Cs₃AgI₄ (I-43m, no. 217) / an optimally tuned hybrid (PBE-based, with a spin-orbit correction) / computed E_g^dir − E_g (optimally tuned hybrid) 0.00 eV
defect chalcopyrite HgGa2Se4 (I-4) / an optimally tuned hybrid (PBE-based, with a spin-orbit correction) / computed E_g^dir − E_g (optimally tuned hybrid) 0.00 eV